DFT results

H-terminated Si(110) (apart from the reaction site), band of the Si-H stretch of SiH bonded to three Si (4 modes per cell) at the reacting site after the step BCl3(g) → BCl2* + Cl* (at two bonded surface atoms (bare Si and bare Si)), slab model with a cell area of 1.3 nm²
functional: DFT (PBEsol)
remark: not checked against measurements; the product may have lower forms
absolute IR intensity A per cell (E-field perpendicular to the surface): 13 km/mol

amorphous InGaZnO_x (In/Ga/Zn molar ratio 2/1/2), O atom (bonded to 1 In, 1 Ga and 1 Zn at 1.84 to 2.17 Å), pristine, quenched model 6
functional: r2SCAN with semicore states
remark: such values missed their lab check; a learned potential made the glass
C_Q(¹⁷O): 4.72 MHz

cubic Y2O3 [Ia-3], Si-Si pair (Si_Y–Si_Y), charge +1, spin 1/2, on the Y site with 6 O at a mean 2.28 Å and the Y site with 6 O at a mean 2.28 Å, about C1 symmetry, nucleus: Y with 6 O at 2.17 to 2.56 Å, with the most spin
functional: PBEsol on HSE06 geometries
remark: hardly checked against measurements for such a metal; this charge is never the stable one; the orbital term is left out, and may be large; the isotropic part lacks core polarization
⁸⁹Y isotropic hyperfine coupling constant: -107 MHz
⁸⁹Y uniaxial hyperfine constant (A∥ − a_iso)/2: -2.70 MHz

InGaAs2, recoiling As atom, CuAu-ordered zinc blende structure, bonded to 2 Ga and 2 In, 144-atom cell at 0 K, kicked about 3° off [111], 70° from pointing at a bonded neighbour, on a line that passes 2.2 Å from the As atom 3.3 Å ahead
functional: r2SCAN molecular dynamics
remark: not checked against measurements; from the kinematics of one head-on collision with a free atom
minimum incident H ion energy to transfer the threshold displacement energy (any surviving defect): 182 eV
minimum incident He ion energy to transfer the threshold displacement energy (any surviving defect): 49.4 eV
minimum incident B ion energy to transfer the threshold displacement energy (any surviving defect): 21.6 eV
minimum incident F ion energy to transfer the threshold displacement energy (any surviving defect): 14.7 eV
minimum incident Ar ion energy to transfer the threshold displacement energy (any surviving defect): 10.5 eV
minimum incident As ion energy to transfer the threshold displacement energy (any surviving defect): 9.52 eV

reaction NiCp(NO)* → Ni(Cp)* + NO* on Ni/Si-terminated NiSi(111) precovered with 2.6 N(CH3)2 per nm², periodic surface cell of 1.16 square nanometres
functional: optB88-vdW//rev-vdW-DF2
remark: the same calculation in rev-vdW-DF2 missed its lab check on clean surfaces' barriers; the layer rearranges into a higher form than its reference, and a lower one may exist; an adsorbed state may be short-lived
activation barrier relative to the adsorbed reactant: 0.73 eV

bare m-WO3(001) surface, etch step Cl2(g) → Cl (on 1 O) + Cl (on 1 W) (Cl2 breaking its Cl-Cl bond), in-plane supercell area: 1.08 nm2
functional: transition-state theory on rev-vdW-DF2//r2SCAN+rVV10
remark: not checked against measurements
base-10 logarithm of the forward rate per unoccupied site in s⁻¹, from the gas at 1 Torr, 25 °C: -14.0
base-10 logarithm of the forward rate per unoccupied site in s⁻¹, from the gas at 1 Torr, 250 °C: -7.3
base-10 logarithm of the forward rate per unoccupied site in s⁻¹, from the gas at 1 Torr, 600 °C: -3.7
base-10 logarithm of the forward rate constant in s⁻¹ at 25 °C, with the adsorbed state as the initial state: -10.1
base-10 logarithm of the forward rate constant in s⁻¹ at 250 °C, with the adsorbed state as the initial state: -0.8
base-10 logarithm of the forward rate constant in s⁻¹ at 600 °C, with the adsorbed state as the initial state: 4.1

Rh [Fm-3m], randomly placed Zr atoms on Rh sites, 5.8 per 100 lattice sites, atoms at rest, averaged over directions
functional: LDA + Kubo-Greenwood on PBEsol geometries
ρ0: 16.9 uOhm cm
ρ_res/c (c = defect concentration): 2.9 μΩ cm per % of sites

vacuum-separated Hf0.5Zr0.5O2 (-111) slab containing 6 cation layers and constructed from the monoclinic structure (space group P21/c), Hf and Zr in alternate planes, with 2 H2O taken up on each face, doped with 2 Y for Hf and 1 O vacancy per 44 Å² cell, dopants in the middle layers
functional: r2SCAN+rVV10
remark: not checked against measurements; sensitive to the arrangement of H; the k-mesh can miss a band edge
surface ionization energy, face with the higher undoped-film vacuum level: 6.42 eV
IP (face with the lower vacuum level prior to doping): 6.61 eV
EA of the face with the higher vacuum level before doping: 2.38 eV
EA of the face with the lower vacuum level before doping: 2.56 eV
calculated electronic band gap (counting any surface states): 4.0 eV

the gas-phase dissociation Hf(NHtBu)(OMe)3 → Hf(NHtBu)(OMe)2 + OCH3
functional: ωB97M-V//ωB97X-D3(BJ)
remark: not checked against measurements
energy required to break the bond at T = 0 K: 5.14 eV

β-Si3N4(0001), surface coverage 6.0 NH2 nm⁻² and 6.0 NH nm⁻², reaction N-WCl4* + N2H4 → N-WCl3(NHNH2)* + HCl (co-reactant's ligand exchange; following N-H* + WCl5 → N-WCl4* + HCl; the grafted W is bonded to one N of the surface; one surface proton has also moved), 1.50 nm² simulation cell
functional: HSE06-D3(BJ)//r2SCAN+rVV10
remark: not checked against measurements
energy of adsorption before reaction, with negative values for bound states: -1.01 eV
energy change on going from the separated reactants to the separated products: 0.65 eV
reaction energy at the most stable site found, from separated reactants to separated products: 0.43 eV
product-complex energy relative to the separated reactants (products adsorbed, not yet desorbed): 0.21 eV
desorption energy E_des (gaseous product): 0.45 eV

chd adsorbed on Ru(0001) precovered with 3.1 Me-amd per nm², 1.59 nm² cell, Me-amd: N,N'-dimethylacetamidinate, chd: 1,3-cyclohexadiene
functional: rev-vdW-DF2
remark: this method missed its lab check on clean surfaces; the clean surface's cell may differ in width; it binds differently on the clean surface
change in adsorbate binding energy from the clean surface (positive = weakened, negative = strengthened): 2.04 eV

Al7BN8 [Cm], Nb on B's site, an ordered alloy, in the growth that favours it most, with chemical potentials relative to the elements of -0.81 eV for Nb and -0.9 eV for B
functional: r2SCAN with HSE06 band edges
remark: the host itself is unstable; the chemical potentials are unsure; not converged with the cell's size; not checked against measurements
formation energy at the VBM for charge state +2: -5.26 eV
formation energy at the VBM for charge state +1: -2.66 eV
formation energy at the VBM for charge state 0: 0.56 eV
formation energy at the VBM for charge state -1: 5.25 eV
formation energy at the VBM for charge state -2: 10.59 eV
formation energy at the VBM for charge state -3: 15.97 eV